{"formula": "SiH4 adsorbed on Si/Ti-terminated C54-TiSi2(131) (axes a < b < c)", "xc": "rev-vdW-DF2", "remark": "some starts fell apart, so it may be short-lived", "shortest Si–Ti bond length between adsorbate and surface [angstrom]": 2.67, "shortest H–Ti bond length between adsorbate and surface [angstrom]": 1.85, "maximum Si–H bond distance in the adsorbate [angstrom]": 1.67}